ordered LiZn<sub>0.5</sub>Cd<sub>0.5</sub>P (P-4m2) / PET-OMat-S (machine-learned potential) / formation energy -0.51 eV per atom
ordered GeTe<sub>0.5</sub>Se<sub>0.5</sub> (Pmc2<sub>1</sub>), 2D sheet, 2-layer / GLLB-SC (remark: doubtful: the cells may differ in a second way, such as a distortion that only some of them made, so their differences needn't come from the stated change) / CBM effective mass 0.18 m0
GaVC2 (P3m1, trigonal) / DFT (PBEsol) / bulk modulus B<sub>0</sub> 143 GPa
WSTe (P-3m1), 2D sheet, 3-layer / r2SCAN meta-GGA (remark: doubtful) / EA 4.75 eV
In<sub>3</sub>Al<sub>3</sub>P<sub>5</sub>As (P1) / PET-OMAD-S (machine-learned potential) / V/N 23.2 Å³ per atom
ordered W<sub>0.5</sub>Mo<sub>0.5</sub>SeTe (Pmn2<sub>1</sub>), 2D sheet, thickness 1 layer / DFT-LDA (remark: doubtful: it includes the strain energy of another functional's geometry) / formation energy -0.34 eV per atom
MnCo<sub>2</sub>ZnF<sub>8</sub> (manganese cobalt zinc fluoride) (Pm) / LDA+U (remark: doubtful: the cell isn't fully relaxed) / maximum site-projected spin moment 4.644 Bohr magnetons / ΔH<sub>mix</sub> relative to Co<sub>3</sub>ZnF<sub>8</sub> (P2/m) and Mn<sub>3</sub>ZnF<sub>8</sub> (P2/m) 78.59 meV atom⁻¹
LaNi2Si2, (100) film, about 8 Å thick (on the ordered crystal's own axes) / DFT (PBE) / workfunction 3.48 eV